Simulation summary

| formula | case | functional | remark | result |
|---|---|---|---|---|
| transfer of one hydrogen atom from AlH(CH₃)₂* to the surface, leaving Al(CH₃)₂*, on F-modified IrAl(110) (Al/Ir-terminated, 9.8 preadsorbed F/nm²) | 1.02 nm² surface supercell | harmonic transition-state theory on optB88-vdW//rev-vdW-DF2 | the same calculation in rev-vdW-DF2 missed its lab check on clean surfaces' barriers; the surface itself rearranges; the layer rearranges into a higher form than its reference, and a lower one may exist; an adsorbed state may be short-lived; it may split as it lands; the layer has a lower arrangement that the search missed; the saddle has no imaginary mode on a rigid slab; the search may have missed a lower arrangement of the layer; may include a further rebuilding of the surface | decadic logarithm of the forward rate coefficient in s⁻¹ at 200 °C 9.8; decadic logarithm of the forward rate coefficient in s⁻¹ at 300 °C 10.4; decadic logarithm of the forward rate coefficient in s⁻¹ at 400 °C 10.8 |
| alpha-quartz germanium dioxide | Al–N complex (AlGe–NO), charge 0, spin 1, about C1 symmetry, nucleus: O with 1 Al at 1.71 Å and 1 Ge at 1.72 Å, 2.76 Å from the atom with the most spin | r²SCAN on HSE06 geometries | in a test radical the isotropic part was over 25% off the all-electron value | a_iso(¹⁷O) -7.39 MHz; anisotropic part b of the ¹⁷O hyperfine interaction (A∥ = a_iso + 2b) -5.33 MHz |